1. lead titanate (R-3, rhombohedral): r2SCAN formation energy -2.5 eV atom⁻¹; vs observed: PbTiO3 (P4mm): formation enthalpy -1195 kJ/mol (298 K)
2. Mo3GaB3 (Cmcm, orthorhombic): r2SCAN+rVV10 magnetic moment per atom 0.0 μB/atom
3. MgZn2S3 (Cmc21): r2SCAN+rVV10 calculated density 3.41 g/cm³, energy above the convex hull of competing phases 28 meV per atom, cohesion energy 3.59 eV atom⁻¹
4. PaAsSe(001) slab (P4/nmm, tetragonal): r2SCAN+rVV10 WF 4.1 eV
5. Si doped with 9×10¹⁴ cm⁻³ As under +0.1% strain: VASP (PBEsol) E_bind 35.6 meV, ⟨r²⟩^(1/2) 3.07 nm, T_freeze-out 62.2 K
6. Sr8Mn8O21 (P2/m, monoclinic), neutral V_O defect, O-rich conditions: r2SCAN+U defect formation enthalpy ΔHf 1.7 eV
7. YPdCu4 (P-6m2, hexagonal): r2SCAN volume 15 Å³ per atom
8. HfN on 2.1 nm HfO2 and 0.5 nm SiO2, oxygen plane with 2 C and 1 N: PBEsol rigid separation work of separation 8.71 J m-2
9. V2MoO8 (Pmmn, orthorhombic): r2SCAN+rVV10 magnetic moment per atom 0.0 μB/atom
10. CsNiAs (Pnma, orthorhombic): r2SCAN volume 30 Å³ per atom
11. Ir3Zn (I4/mmm, tetragonal): r2SCAN magnetic moment per atom 0.0 μB/atom
12. Mg3ZnO4 (Pm-3m, cubic): r2SCAN calculated density 4.46 g/cm³, energy above the convex hull of competing phases 22 meV per atom, cohesion energy 4.86 eV atom⁻¹
13. SmFe2B2 (Fddd): r2SCAN formation energy -0.2 eV atom⁻¹
14. Tl2Sn2S3 (C2/c, monoclinic): r2SCAN+rVV10 calculated density 6.46 g/cm³, energy above the convex hull of competing phases 6 meV per atom, cohesion energy 3.46 eV atom⁻¹; vs observed: Tl2Sn2S3 (monoclinic): density 6.55 g/cm³ (X-ray)
15. LaNiBi (P63/mmc): r2SCAN+rVV10 formation energy -0.7 eV atom⁻¹
16. AgMo6S8 Chevrel phase: r2SCAN area-weighted mean surface energy from the Wulff construction 0.52 J m-2, surface area fraction of the dominant form on the equilibrium crystal shape 69 %, flatness of the Wulff construction 1, elongation of the Wulff shape 1.07, Wulff shape sphericity Ψ 0.88, formation energy of a 5 nm nanoparticle -0.670 eV atom⁻¹
17. KSiBO4 (I-4, tetragonal): HSE06 computed smallest direct gap 7.19 eV
18. Gd2Cu2In (P4/mbm): r2SCAN calculated density 8.56 g/cm³, energy above the convex hull of competing phases -23 meV per atom, cohesion energy 4.03 eV atom⁻¹, electronic DOS g(EF) 0.48 per eV per atom
19. tantalum-doped WS2 with a dopant concentration of 10^20.35 cm⁻³, grown at 700 °C and anion share 0.6: HSE06 with charged-cell correction acceptor ionization energy EA 0.189 eV
20. Sc2NBr2 (R-3m, rhombohedral): rev-vdW-DF2 interlayer slip barrier per unit area 0.92 meV Å⁻², interlayer slip barrier (harder-to-shear interface if there are two) 0.92 meV Å⁻²
21. NdBeON (P63mc, hexagonal): r2SCAN (remark: 4f moments left out) magnetic moment per atom 0.0 μB/atom
22. Ca2Pd6BH (Fm-3m): r2SCAN volume 15 Å³ per atom
23. KPbLaF6 (Imm2): r2SCAN formation energy -3.5 eV atom⁻¹
24. LaIrSi (P213, cubic): r2SCAN magnetic moment per atom 0.0 μB/atom
25. silver(111) slab: r2SCAN WF 4.4 eV; vs observed: work function 4.53 eV (single crystal, (111) face, recommended from several methods)
26. B2AsP (R3m, rhombohedral): r2SCAN+rVV10 volume 13 Å³ per atom
27. Ba2Sb (I4/mmm, tetragonal): r2SCAN calculated density 5.02 g/cm³, energy above the convex hull of competing phases 28 meV per atom, cohesion energy 3.29 eV atom⁻¹, electronic DOS g(EF) 0.38 per eV per atom; vs observed: density 5.23 g/cm³ (La2Sb type, X-ray diffraction)
28. BaNiS2(111) slab (P4/nmm, tetragonal), NM calculation: PBE E_surf 0.3 J m-2
29. barium imide(100) slab (Ibam, orthorhombic): r2SCAN+rVV10 E_surf 0.3 J m-2
30. BeZnAl6As8(311) slab (F-43m, cubic): r2SCAN E_surf 0.8 J m-2
31. ScInS3 (I41/amd), P on S's site: r2SCAN defect emission linewidth (FWHM) at T = 300 K 0.38 eV, defect Huang-Rhys factor S 16.6
32. SbO(PO4) (C2/c, monoclinic), (110) surface: r2SCAN+rVV10 valence band maximum below the vacuum level 9.3 eV